First-principles data

| Formula | Symmetry | Functional | Result | measured |
|---|---|---|---|---|
| Ni-Co compound Ni$_2$Co$_7$ | Immm, No. 71 | r2SCAN meta-GGA | density 9.125 g/cm³; mean distance to the nearest neighbour 2.468 Å; lattice constant a 2.468 Å; lattice constant b 3.508 Å; lattice constant c 22.27 Å; mean distance from the Co site to its 12 nearest neighbours 2.475 Å | - |
| Pd-Al compound Pd$_2$Al | C2/m, No. 12 | r2SCAN meta-GGA | density 9.195 g/cm³; mean distance to the nearest neighbour 2.586 Å; lattice constant a 8.233 Å; lattice constant b 3.928 Å; lattice constant c 5.446 Å; β of the conventional cell 100.3 ° | Pd2Al (Pnma): density = 9.339 g/cm³ (X-ray) |
| Sc-Ag compound Sc$_2$Ag$_5$ | I4/mmm, No. 139 | DFT (PBEsol) | density 8.121 g/cm³; mean distance to the nearest neighbour 2.849 Å; lattice constant a 3.478 Å; lattice constant c 21.27 Å; mean distance from the Sc site to its 12 nearest neighbours 3.114 Å | - |
| Ni$_3$GaVSe$_8$ (nickel gallium vanadium selenide) | R3m, No. 160 | DFT (PBEsol) | density 6.328 g/cm³; mean distance to the nearest neighbour 2.361 Å; lattice constant a 7.138 Å; lattice constant c 16.56 Å; mean distance from the Ni site to its 6 nearest neighbours 2.428 Å | - |